Calculated properties

| formula | case | method | remark | energy change on moving the solute from an interstitial site in bulk Cu to the most stable segregation site [eV] |
|---|---|---|---|---|
| B at the fcc Cu Σ5 (310)[001] symmetric tilt GB | one solute atom per 0.81 nm² | r²SCAN | this method missed its lab check | -1.65 |
| N at the coincidence interface between Cu(111) and N-terminated TiN(111) | one solute atom per 0.66 nm², matched at 4:3 surface cells, rotated by 30°, TiN strained by -2.4% and -2.4% | GGA-PBEsol | not checked against measurements; an idealized interface, with no sites tried inside the TiN | -0.04 |